Simulation summary

When F on O's site next to Hf on Si's site in α-quartz SiO2 (P3221) (charge 0, spin 1/2, about C1 symmetry, nucleus: F with 1 Hf at 1.99 Å and 1 Si at 2.18 Å, part of the defect, 2.18 Å from the atom with the most spin) is calculated with PBEsol on HSE06 geometries (remark: this charge is never the stable one; in a test radical the isotropic part was over 25% off the all-electron value), the isotropic part of the fluorine-19 hyperfine coupling is 455 MHz and the anisotropic ¹⁹F hyperfine constant b (A∥ = a + 2b) is 200 MHz.